rev-vdW-DF2//r²SCAN+rVV10 gives the reaction GaCl3(PEt3)* + PEt3(g) → GaCl3(PEt3)2* at a top Ga atom (originally bonded to 3 O) on pristine β-Ga2O3(010) (1.37 nm² cell) (remark: not checked against measurements; a state may be metastable; crowded by its periodic images; the surface is metastable, as it has a lower form) a ΔE_rxn for the ligand-uptake step of -0.36 eV.
HSE predicts that the F_i–Li_Ga center in GaN (charge -2, spin 1/2, about Cs symmetry, nucleus: N with 3 Ga at 1.88 to 1.93 Å, with the most spin) has a principal component of A(¹⁴N) with the smallest absolute value of -3.86 MHz, a ¹⁴N HFC principal value A_ii (second largest in magnitude) of -4.05 MHz, a largest-magnitude principal value of the ¹⁴N hyperfine tensor of 113 MHz and a core-polarization correction to the ¹⁴N Fermi-contact hyperfine coupling of -39.7 MHz.
r²SCAN+rVV10 gives one H2O molecule in amorphous TiSi2O6 (at one cell's lowest site, centred 2.28 Å from the nearest atom of the undisturbed glass, closest contact H to O 1.63 Å) (remark: not checked against measurements; a learned potential made the glass; bonds of the glass change) a solution energy E_sol (gas-phase reference, negative = bound) of -1.43 eV and a vibrational zero-point contribution to the solution energy E_sol of 0.13 eV.
HSE gives the Al_B–Al_B center in h-BN (at the measured lattice, charge +1, spin 1/2, about C2 symmetry, nucleus: N with 3 B at 1.43 to 1.47 Å, 2.42 Å from the atom with the most spin, mean of 2 alike) an a_iso(¹⁴N) of 4.02 MHz, a ¹⁴N dipolar HFCC A_dip (A∥ = A_iso + 2A_dip) of 1.87 MHz, a ¹⁴N nuclear quadrupole coupling constant of 0.58 MHz, a quadrupole asymmetry parameter of 0.56, a local spin population from Voronoi analysis of 0.028 electrons and a net s-electron spin within the atom's projector augmented-wave sphere of 0.002 electrons.
r²SCAN+rVV10 predicts that the tetragonal P42/nmc phase of Hf0.5Zr0.5O2 with 1.56% of the O sublattice left vacant without charge compensation (clamped to the polar phase's (111) plane at -2% biaxial strain, in its own lowest orientation, one quasi-random Hf16Zr16O63 cell) (remark: this method missed its lab check; the tetragonal cell is distorted, and is tetragonal only on average) has an energy above the polar Pca2_1 film of 27.6 meV per formula unit.
rev-vdW-DF2 predicts that O incorporated interstitially just under the mixed Al–Ru termination of RuAl(110) (the most weakly bound atom of an adsorbed layer of 10.5 O atoms/nm² (8 per cell), with the others left on the surface, most stable site up to 2.15 Å deep) has a height h of O above the top atoms of the bare surface of -0.58 Å, an O–Al nearest-neighbour distance of 1.95 Å, an O–Ru nearest-neighbour distance of 2.07 Å, a distance between O and its nearest O neighbour in the adsorbed layer of 2.64 Å and a q_Bader(O) of -1.28 e.
HSE predicts that the Al_Hf–Al_Hf center in monoclinic HfO2 (P2_1/c) (charge -1, spin 1/2, about C1 symmetry, nucleus: Hf with 7 O at 2.03 to 2.32 Å, 4.81 Å from the atom with the most spin) (remark: this charge is never the stable one; the isotropic part lacks core polarization) has an isotropic hyperfine coupling constant of ¹⁷⁷Hf of 1.37 MHz and a dipolar ¹⁷⁷Hf hyperfine coupling constant T (A∥ = a_iso + 2T) of 0.26 MHz.
a collision-limit estimate on PBE0-D3(BJ) predicts that the gas-phase reaction BMe2(SiH3) → BMe2 + SiH3 (remark: not checked against measurements) has an upper-bound log10 k(p→∞) at 200 °C, with k in s⁻¹ of -18.8, an upper-bound log10 k(p→∞) at 300 °C, with k in s⁻¹ of -12.3 and an upper-bound log10 k(p→∞) at 400 °C, with k in s⁻¹ of -7.8.
HSE06 on r²SCAN+rVV10 geometries gives Be-Sn co-doped wurtzite GaN with 8.33% Be and 8.33% Sn on the cation sites (stress-free, one quasi-random Ga40Be4Sn4N48 cell, lowest unconstrained path found for polarization reversal in 48 formula units) a calculated band gap E_g (at the transition state) of 2.65 eV.
rev-vdW-DF2 predicts that MoO2Cl2 on the (110) surface of molybdenum precovered with 14.3 aluminum atoms per nm² (1.12 nm² cell) (remark: this method missed its lab check on clean surfaces; it may split as it lands) has an adsorption energy (negative values indicate binding) of -3.56 eV and an E_ads − E_ads(clean surface), positive if weaker of 1.43 eV.
GGA-PBEsol predicts that a single Ir adatom at a type-A step edge (square microfacet) of Ag(111) (remark: the same calculation in r2SCAN+rVV10 missed its lab check on barriers; the adatom is metastable, as it's lower once it enters or rearranges the surface) has an energy barrier for adatom hops across the upper terrace of 0.139 eV, an activation energy for adatom hopping along the foot of the step of 0.722 eV, a step-descent barrier by hopping, from the upper step edge of 1.169 eV, a step-edge (Ehrlich–Schwoebel) barrier for interlayer hopping, descent saddle minus terrace saddle of 0.883 eV, a downhill exchange barrier at the step, from the upper edge of 0.043 eV and a saddle-point energy for step descent by exchange relative to the terrace-diffusion saddle point of -0.243 eV.
HSE06 on r²SCAN geometries gives an O atom (bonded to 1 Ga and 3 Zn; 3.21 Å from the defect) at interstitial H (charge -1; as H on metal; nearest metals Zn at 1.6 Å, Ga at 2.6 Å, Zn at 2.7 Å, Zn at 3.0 Å and Ga at 3.0 Å) in a-GaZnO (Ga:Zn = 1:5) (remark: such values missed their lab check; a learned potential made the glass; usually not the lowest form at this charge; includes a lasting rearrangement of the glass) an electric quadrupole coupling constant C_Q of the O-17 nucleus of -1.63 MHz.
CCSD(T)//ωB97X-D3(BJ) predicts that the gas-phase dissociation AlCl2(NEt2) → AlCl2 + NEt2 (remark: not checked against measurements) has a dissociation energy at 0 K of 4.05 eV.
harmonic transition-state theory on optB88-vdW//rev-vdW-DF2 predicts that the elementary step SiH2I2* → SiH2I* + I* on CoSi(100) (Co/Si termination) precovered with 5.1 I nm⁻² (1.17 nm² cell) (remark: the same calculation in rev-vdW-DF2 missed its lab check on clean surfaces' barriers; it may split as it lands; the layer rearranges into a higher form than its reference, and a lower one may exist; the search may have missed a lower arrangement of the layer; only an estimate, as no saddle converged) has a decadic logarithm of the forward rate coefficient in s⁻¹ at 200 °C of -3.7, a decadic logarithm of the forward rate coefficient in s⁻¹ at 300 °C of -1.0 and a decadic logarithm of the forward rate coefficient in s⁻¹ at 400 °C of 0.8.
LAK on r²SCAN geometries predicts that an O atom (bonded to 3 Ga; 3.20 Å from the defect) at interstitial H (charge -1; as H on metal; nearest metals Ga at 1.6 Å, Ga at 2.3 Å, Ga at 2.4 Å, Ga at 2.9 Å and In at 3.2 Å) in a-InGaO (In:Ga = 1:5) (remark: such values missed their lab check; a learned potential made the glass; usually not the lowest form at this charge) has an electric quadrupole coupling constant C_Q of the O-17 nucleus of 3.77 MHz.
r²SCAN on r²SCAN+rVV10 geometries predicts that a Mo atom (in C5MoO5; bonded to 5 C, and to 2 Ta of the surface) of the adsorbed product of the step Mo(CO)6 → Mo(CO)5* + CO* on bare Ta(110) surface (coverage 0.81 per nm²) (remark: the product may have lower forms) has a Mo Bader charge (ground state) of 1.12 e, a final-state partial charge on Mo from Bader analysis, including the charge of the core hole of 0.72 e and a number of electrons gained by the adsorbate on core-hole formation from Bader analysis, which overestimates the charge transfer of 1.02.